Crystal	Space group	System	Functional	Remark	Result
Cd2SSe	P3m1	+1.5% uniaxial strain along [0001], other dimensions held	DFT (PBEsol)	-	strain energy per atom 1.427 meV atom⁻¹; uniaxial normal stress (compression negative) 1.342 GPa
AgAl3	Cmmm	-0.8% uniaxial strain along [010]	EAM (force field)	-	strain energy per atom 0.199 meV atom⁻¹; uniaxial normal stress (compression negative) -0.484 GPa
SnGe7Si4	P3m1	+2% biaxial strain in the (0001) plane	PET-MAD-S 1.6 (machine-learned potential)	-	strain energy per atom 8.674 meV atom⁻¹; half-trace of the in-plane stress tensor (compression negative) 2.952 GPa
Hg4Zn2Se3Te3	Pm	+2% biaxial strain in the (100) plane	Stillinger-Weber (force field)	-	strain energy per atom 5.360 meV atom⁻¹; half-trace of the in-plane stress tensor (compression negative) 1.479 GPa
GaAl3N4	C2/m	+2% biaxial strain in the (001) plane, other dimensions held	SevenNet-0+D3(BJ) (machine-learned potential)	-	strain energy per atom 12.51 meV atom⁻¹; half-trace of the in-plane stress tensor (compression negative) 9.652 GPa
Ag3Al5	Amm2	+0.75% uniaxial strain along [001]	EAM (force field)	-	strain energy per atom 0.230 meV atom⁻¹; uniaxial normal stress (compression negative) 0.570 GPa
BaTiTe2H2	Pmm2	+2.25% biaxial strain in the (100) plane	DFT (PBE)	-	strain energy per atom 7.857 meV atom⁻¹; half-trace of the in-plane stress tensor (compression negative) 2.697 GPa
InAlN2	P3m1	+1.5% uniaxial strain along [0001], other dimensions held	MACE-MPA-0 (machine-learned potential)	-	strain energy per atom 3.080 meV atom⁻¹; uniaxial normal stress (compression negative) 4.945 GPa
Li2TaNbO6	R-3	-1.5% uniaxial strain along [1-100]	DFT (PBE)	-	strain energy per atom 1.847 meV atom⁻¹; uniaxial normal stress (compression negative) -3.334 GPa
BaCaTi2O6	P4/mmm	+3.6% shear strain between [110] and [001]	rigid-ion Morse (force field)	-	strain energy per atom 5.848 meV atom⁻¹; shear stress component 4.288 GPa
honeycomb sodium iridate	-	+1.5% uniaxial strain along [100]	SevenNet-l3i5 (machine-learned potential)	-	strain energy per atom 1.057 meV atom⁻¹; uniaxial normal stress (compression negative) 1.942 GPa
Ga4P2AsSb	Cm	+1.5% shear strain between [100] and [010]	PBEsol+D3(BJ)	-	strain energy per atom 0.539 meV atom⁻¹; shear stress component 0.512 GPa
Hf3ZrO8	P-4m2	-1% biaxial strain in the (100) plane	DFT (PBE)	-	strain energy per atom 2.091 meV atom⁻¹; half-trace of the in-plane stress tensor (compression negative) -2.779 GPa
AgInSeTe	I212121	-2.4% biaxial strain in the (001) plane	PET-OMAD-S (machine-learned potential)	-	strain energy per atom 4.232 meV atom⁻¹; half-trace of the in-plane stress tensor (compression negative) -0.942 GPa
paraelectric lithium tantalate	-	+2% uniaxial strain along [0001], other dimensions held	DFT (PBEsol)	-	strain energy per atom 3.705 meV atom⁻¹; uniaxial normal stress (compression negative) 5.543 GPa
calcite-type GaBO3	R-3c	+3% biaxial strain in the (0001) plane, other dimensions held	PET-OMat-S (machine-learned potential)	-	strain energy per atom 25.87 meV atom⁻¹; half-trace of the in-plane stress tensor (compression negative) 14.10 GPa
MgCdZn4O6	Cm	+1.8% shear strain between [001] and [010]	DFT (PBEsol)	-	strain energy per atom 0.430 meV atom⁻¹; shear stress component 0.606 GPa
Ge9SnSi2	Cm	+1.5% uniaxial strain along [010]	r2SCAN meta-GGA	-	strain energy per atom 1.995 meV atom⁻¹; uniaxial normal stress (compression negative) 1.946 GPa
TiWO5	Pmc21	+2% biaxial strain in the (001) plane	DFT (PBE)	-	strain energy per atom 1.602 meV atom⁻¹; half-trace of the in-plane stress tensor (compression negative) 1.010 GPa
PdNiAs	P-62m	+3.6% uniaxial strain along [11-20]	PET-MAD-S 1.6 (machine-learned potential)	-	strain energy per atom 5.336 meV atom⁻¹; uniaxial normal stress (compression negative) 3.356 GPa
MgCdSe2	P3m1	+0.75% biaxial strain in the (11-20) plane	PET-OMat-S (machine-learned potential)	-	strain energy per atom 0.664 meV atom⁻¹; half-trace of the in-plane stress tensor (compression negative) 0.502 GPa
sillimanite (Al2SiO5)	Pnma	+3% biaxial strain in the (100) plane, other dimensions held	SevenNet-0 (machine-learned potential)	-	strain energy per atom 22.76 meV atom⁻¹; half-trace of the in-plane stress tensor (compression negative) 10.78 GPa
HfZrCu2Si4	P4mm	-2% biaxial strain in the (001) plane	PET-OMat-S (machine-learned potential)	-	strain energy per atom 9.807 meV atom⁻¹; half-trace of the in-plane stress tensor (compression negative) -5.033 GPa
HfTi3O8	P-4m2	+0.5% biaxial strain in the (100) plane	SevenNet-0+D3(BJ) (machine-learned potential)	-	strain energy per atom 0.528 meV atom⁻¹; half-trace of the in-plane stress tensor (compression negative) 1.371 GPa
HfSSe	P21/m	+0.8% uniaxial strain along [001]	r2SCAN+rVV10	-	strain energy per atom 0.587 meV atom⁻¹; uniaxial normal stress (compression negative) 1.042 GPa
Heusler VFe2Al	-	-1% biaxial strain in the (110) plane	SevenNet-l3i5 (machine-learned potential)	-	strain energy per atom 1.926 meV atom⁻¹; half-trace of the in-plane stress tensor (compression negative) -2.702 GPa
CoAgCu2	Pmm2	+1.6% uniaxial strain along [001]	EAM (force field)	-	strain energy per atom 0.860 meV atom⁻¹; uniaxial normal stress (compression negative) 1.309 GPa
Be2Zn2STe3	Cm	+3% biaxial strain in the (001) plane	AM05	-	strain energy per atom 12.13 meV atom⁻¹; half-trace of the in-plane stress tensor (compression negative) 2.742 GPa
Si2GeC	P63mc	+3% biaxial strain in the (0001) plane	r2SCAN+SOC	doubtful: it includes the strain energy of another functional's geometry	strain energy per atom 25.09 meV atom⁻¹
VIrSi2	Pmc21	-2% biaxial strain in the (001) plane	PET-MAD-S 1.6 (machine-learned potential)	-	strain energy per atom 5.908 meV atom⁻¹; half-trace of the in-plane stress tensor (compression negative) -2.977 GPa
Ga3N2As	Imm2	+6.75% shear strain between [100] and [010]	SevenNet-0 (machine-learned potential)	-	strain energy per atom 4.428 meV atom⁻¹; shear stress component 1.361 GPa
Pd2NiGe2Si	P-4m2	-1.2% biaxial strain in the (001) plane	SevenNet-l3i5 (machine-learned potential)	-	strain energy per atom 1.187 meV atom⁻¹; half-trace of the in-plane stress tensor (compression negative) -1.054 GPa